* WMoN2 (P63/mmc): GGA-PBEsol theoretical band gap 0.00 eV
* AlCu2Ni (No. 65): EAM (force field) (remark: doubtful: it relaxed to a cell whose proportions differ from the given one's by over 8%) lowest optical phonon at the zone centre (negative if imaginary) 67.59 cm⁻¹